Crystal & Symmetry & System & Theory & Result \\
\hline
LiZnPO$_{4}$ & I-4 & [100] axis strained uniaxially by +1% & MACE-MPA-0 (machine-learned potential) & elastic strain energy 0.241 meV/atom; uniaxial stress (+ tensile, − compressive) 0.632 GPa \\
Ta$_{2}$W$_{2}$Ru & I4/mmm & - & MACE-MPA-0 (machine-learned potential) & incompressibility 295 GPa \\
Pt$_{4}$Si$_{3}$Ge & Pm & - & r²SCAN+SOC & heat of formation -0.60 eV per atom \\
Ga$_{4}$BNP$_{4}$ & R3m & - & PET-OMAD-S (machine-learned potential) & heat of formation -0.22 eV per atom \\